DFT results

Calculations on rhombohedral CsK₄CuBi₂ in R3̄m, no. 166 with r2SCANh (remark: doubtful: it includes the strain energy of another functional's geometry) yield an energy of mixing ΔE_mix (reference states: Cs₅CuBi₂ and K₅CuBi₂, both in space group R3̄m) of -7.609 meV/atom.